Q: What does r²SCAN+D3(BJ) give for Mo$_{2}$Se$_{3}$Te (P$\bar{1}$)?
A: The volume is 22 Å³/atom.

Q: What does MACE-MPA-0 (machine-learned potential) give for Ti$_{2}$Au$_{3}$ (I4/mmm)?
A: The volume is 17 Å³/atom.

Task: estimate the GGA-PBEsol result for MnV$_{4}$PtC$_{2}$ (Immm).
Answer: volume 11 Å³/atom

Q: What does r2SCAN meta-GGA give for Cd$_{3}$Mg$_{2}$ZnSe$_{5}$Te (Cm)?
A: The volume is 28 Å³/atom.

Task: estimate the GGA-PBEsol result for U2O2Cl5 (Cmmm).
Answer: volume 26 Å³/atom

Task: estimate the MACE-MPA-0 (machine-learned potential) result for CrGeO4 (I41md).
Answer: volume 10 Å³/atom

Q: What does HSE06 hybrid DFT give for Co$_{3}$RhPt$_{2}$Al$_{8}$ (Cm)?
A: The volume is 14 Å³/atom.

Task: estimate the MACE-MPA-0 (machine-learned potential) result for Ba$_{4}$AlInSn$_{2}$As$_{2}$ (Pm).
Answer: volume 38 Å³/atom

Task: estimate the EAM (force field) result for Ni5Cu3Au (Imm2).
Answer: volume 12 Å³/atom

Task: estimate the PET-OMat-S (machine-learned potential) result for Sr$_{2}$Ca$_{2}$MgAg (P$\bar{1}$).
Answer: volume 38 Å³/atom

Task: estimate the PET-OMat-S (machine-learned potential) result for TaFeP (Pnma).
Answer: volume 13 Å³/atom

Q: What does r2SCAN meta-GGA give for TiNb2Mo (F-43m)?
A: The volume is 17 Å³/atom.